Calculated properties

formula & space group & case & functional & remark & result \\
\hline
As3CS3Sc8 & No. 166 & point defect Ge(As), 1 in 6 & r²SCAN & - & DOS within ~0.4 eV of EF 0.499 states/eV per atom \\
RhSnU & No. 189 & neutral point defect Va(Sn), 27-atom cell & GGA-PBEsol & - & DOS within ~0.4 eV of EF 2.001 states/eV per atom; electron spin polarization in an energy window around EF 70.63 %; net spin magnetisation per cell 18.32 Bohr magnetons; largest atomic spin magnetic moment 1.833 Bohr magnetons \\
FeGaPt2 & No. 139 & neutral point defect Ga(Pt), 32-atom cell & r²SCAN+rVV10 & - & DOS within ~0.4 eV of EF 0.491 states/eV per atom; electron spin polarization in an energy window around EF -49.16 %; net spin magnetisation per cell 27.08 Bohr magnetons; largest atomic spin magnetic moment 3.220 Bohr magnetons \\
NiPdTi2 & No. 6 & - & vdW-DF3-opt2 & - & DOS within ~0.4 eV of EF 1.095 states/eV per atom \\
LaPd8Cu4 & C2/m & - & rev-vdW-DF2 & - & DOS within ~0.4 eV of EF 0.779 states/eV per atom \\
MoTa6 & No. 166 & - & r²SCAN & - & DOS within ~0.4 eV of EF 1.114 states/eV per atom \\
InPdTi2 & No. 123 & point defect Ni(Pd), 1 in 8 & r²SCAN & - & DOS within ~0.4 eV of EF 1.116 states/eV per atom \\
Y2Cu3Si & Fmmm & neutral Y vacancy (next to 8 Cu and 4 Si), 36-atom cell & r²SCAN & - & DOS within ~0.4 eV of EF 0.535 states/eV per atom \\
SnYb2 & No. 194 & neutral point defect Xe(i), 36-atom cell & r²SCAN-L & - & DOS within ~0.4 eV of EF 0.176 states/eV per atom \\
Si4TiV & No. 12 & neutral point defect Va(Ti), 36-atom cell & HSE12 & - & DOS within ~0.4 eV of EF 0.225 states/eV per atom \\
Ga3PdSc4 & No. 25 & neutral point defect Sc(Ga) (site 2 of 3), 32-atom cell & r²SCAN-L & - & DOS within ~0.4 eV of EF 0.821 states/eV per atom \\
AgAu3Pd3 & No. 176 & neutral point defect Au(Pd), 28-atom cell & GGA-PBEsol & doubtful: the average over energy may be far from the value at the Fermi level itself, and can even change the other way & DOS within ~0.4 eV of EF 0.623 states/eV per atom \\
Y2PtSi & Amm2 & - & AM05 & - & DOS within ~0.4 eV of EF 0.660 states/eV per atom \\
CNTiV & No. 160 & - & r²SCAN & - & DOS within ~0.4 eV of EF 0.497 states/eV per atom \\
Al4Ir3Rh & No. 139 & point defect Zn(Al), 1 in 16 & GGA-PBEsol & - & DOS within ~0.4 eV of EF 0.238 states/eV per atom \\
AlSn3Zr5 & No. 193 & neutral point defect Va(Sn), 36-atom cell & HSE06 & - & DOS within ~0.4 eV of EF 0.579 states/eV per atom \\